Within ωB97M-V//ωB97X-D3(BJ), gaseous Ir(allyl)(CO)2 (name: (allyl)dicarbonyliridium) is found to have an energy change of the cation on relaxation from the neutral geometry of -0.20 eV and an energy change on structural relaxation of the anion after vertical electron attachment of -0.21 eV.
gaseous PdMe2 (name: dimethylpalladium) was studied in ωB97M-V//ωB97X-D3(BJ), where its energy change of the cation on relaxation from the neutral geometry equals -0.07 eV.